According to DFT (r2SCAN), Sc3IF8 (I4mm) has a cell volume per atom of 18 Å³ per atom.
According to rev-vdW-DF2, intermetallic Nb9Pd (#166) has a cell volume per atom of 18 Å³ per atom.